First-principles data

Al4CuPtCa2 (space group Amm2, #38); HSE; density of states within about 0.2 eV of the Fermi level 0.342 states/eV per atom
TaSc2C2 (space group C2/c, #15), biaxially strained by -2% in the (001) plane; GGA-PBEsol; density of states within about 0.2 eV of the Fermi level 0.399 states/eV per atom; energy relative to the unstrained cell 12.26 meV/atom; mean in-plane stress, positive in tension -7.191 GPa
Co3RuGe3Si (space group R3, #146); optB86b-vdW; density of states within about 0.2 eV of the Fermi level 0.647 states/eV per atom; spin polarisation near the Fermi level -40.05 %; largest spin moment on one atom 0.273 μB
Ta2NiAs (space group P21/m); GGA-PBEsol; density of states within about 0.2 eV of the Fermi level 0.516 states/eV per atom
AlZr4SiC2 (space group P-6m2, #187), at the lattice parameters of Zr4GaSiC2; r2SCAN-L; density of states within about 0.2 eV of the Fermi level 0.393 states/eV per atom
CuAsSe (space group P2_1/m, #11), at the lattice parameters of AgAsSe; GGA-PBEsol; density of states within about 0.2 eV of the Fermi level 0.200 states/eV per atom
Gd2BaSe3 (space group P-3m1, #164); r²SCAN (remark: not the ground state); density of states within about 0.2 eV of the Fermi level 0.505 states/eV per atom; spin polarisation near the Fermi level -16.23 %; shear modulus (Hill average) 32.67 GPa; Young's modulus (Hill average) 83.52 GPa; elastic constant C11 101.9 GPa; elastic constant C12 32.73 GPa
ordered Ga0.75Al0.25P0.25Sb0.75 (space group R3m, #160); r2SCAN+D3(BJ); density of states within about 0.2 eV of the Fermi level 0.032 states/eV per atom
Zr3Se2Te4 (space group P-3m1, #164), under biaxial strain of -2.25% in the (0001) plane, other dimensions fixed; r2SCAN+rVV10; density of states within about 0.2 eV of the Fermi level 0.261 states/eV per atom; energy relative to the unstrained cell 9.597 meV/atom; mean in-plane stress, positive in tension -2.337 GPa
D022-Al3Mg (space group I4/mmm, #139); r²SCAN; density of states within about 0.2 eV of the Fermi level 0.356 states/eV per atom; mean Fermi velocity 12.82 10⁵ m/s; shear modulus (Hill average) 40.98 GPa; Young's modulus (Hill average) 104.0 GPa; elastic constant C11 122.2 GPa; elastic constant C12 53.93 GPa
Ag3RhLa4 (space group Pmm2, #25), biaxially strained by -1.5% in the (100) plane; r2SCAN+D3(BJ); density of states within about 0.2 eV of the Fermi level 0.832 states/eV per atom; energy relative to the unstrained cell 2.905 meV/atom; mean in-plane stress, positive in tension -1.111 GPa
ordered FeCu2Se0.5S1.5 (space group Cm, #8); GGA-PBEsol; density of states within about 0.2 eV of the Fermi level 0.483 states/eV per atom
SiC (carborundum) (space group P-4m2, #115), biaxially strained by -1% in the (001) plane; r²SCAN; density of states within about 0.2 eV of the Fermi level 0.226 states/eV per atom; energy relative to the unstrained cell 1.908 meV/atom; mean in-plane stress, positive in tension -3.081 GPa
Cu2LaAs2 (space group P-3m1, #164); PBEsol+U+SOC; density of states within about 0.2 eV of the Fermi level 0.553 states/eV per atom
Zr2PtRu3Si4 (space group P-4m2); HISS+SOC; density of states within about 0.2 eV of the Fermi level 0.424 states/eV per atom
Ti4InPbN2 (space group P-6m2), -3.6% biaxial strain in the (0001) plane, other dimensions held; revTPSS; density of states within about 0.2 eV of the Fermi level 0.595 states/eV per atom
trigonal barium silicide (space group P-3m1, #164), biaxially strained by -1.5% in the (11-20) plane; GGA-PBEsol; density of states within about 0.2 eV of the Fermi level 0.378 states/eV per atom; mean Fermi velocity 5.909 10⁵ m/s; energy relative to the unstrained cell 3.977 meV/atom; mean in-plane stress, positive in tension -1.708 GPa
Al4Pd3AgCa2 (space group P-4m2, #115); revTPSS; density of states within about 0.2 eV of the Fermi level 0.553 states/eV per atom
Mn2B (dimanganese boride) (space group I4/mcm, #140), ε_[100] = -3%, uniaxial; AM05; density of states within about 0.2 eV of the Fermi level 0.830 states/eV per atom
LiMgPdSn-type GaCoFeMn, biaxially strained by +1.5% in the (001) plane; GGA-PBEsol; density of states within about 0.2 eV of the Fermi level 0.951 states/eV per atom; mean Fermi velocity 1.096 10⁵ m/s; spin polarisation near the Fermi level 90.39 %; largest spin moment on one atom 2.436 μB; energy relative to the unstrained cell 1.084 meV/atom; mean in-plane stress, positive in tension 2.032 GPa
Ir5RuMoTa (space group Pmm2, #25); DFT-LDA; density of states within about 0.2 eV of the Fermi level 0.522 states/eV per atom
Pb3FeMn2 (space group Cmmm, #65); HSE; density of states within about 0.2 eV of the Fermi level 0.308 states/eV per atom; spin polarisation near the Fermi level -8.68 %; largest spin moment on one atom 4.265 μB
Sb2GaP2As (space group Immm, #71), at a pressure of 10 GPa; HSE; density of states within about 0.2 eV of the Fermi level 0.298 states/eV per atom
HfZr4SiN2 (space group P-6m2, #187), biaxially strained by -1.2% in the (0001) plane; mBEEF; density of states within about 0.2 eV of the Fermi level 0.555 states/eV per atom